Computed values

We ran rev-vdW-DF2 on SiClI3 adsorbed on the Si-terminated HfSi(210) surface (b < c < a) (remark: an adsorbate has partly split; a pose with a barely broken bond is lower; some starts fell apart, so it may be short-lived) and found that its minimum adsorbate–surface Cl–Hf distance is 2.72 Å, its minimum Si(ads)-Si(surf) bond distance is 2.42 Å, its minimum adsorbate–surface I–Hf distance is 2.82 Å, its Cl–Si bond length in the adsorbate is 2.66 Å and its max. Si-I bond length (adsorbate) is 3.11 Å.

We ran RPBE//rev-vdW-DF2 on decomposition of adsorbed CHCCHCHCCHO to adsorbed CHCCHCHC and adsorbed HCO on the W(110) surface (remark: not checked against measurements) and found that its ΔE_rxn (species adsorbed separately) is -0.47 eV.

We ran HSE on oxygen interstitial defect in amorphous In-Ga-Zn oxide of metal composition In:Ga:Zn = 4:1:1 (at a site where it rests at charge 0 as a peroxide ion, with O bonded to Ga at 1.89 Å, In at 2.26 Å, and O bonded to Zn at 1.98 Å, In at 2.21 Å, Ga at 2.21 Å, Fermi level at the conduction band minimum, against ½O2) (remark: a learned potential made the glass; not checked against measurements, and a related check on crystals missed; a single hole may be bound too weakly; one site in one model; includes a lasting rearrangement of the glass) and found that its E_f (q = -1) is 0.08 eV.

We ran LDA on r2SCAN geometries on the antiphase boundary on (111) in intermetallic Cu3Pd [Pm-3m] (R = 1/2[1-10]) (remark: the same calculation in r2SCAN missed its lab check) and found that its planar fault energy is 25.7 mJ/m².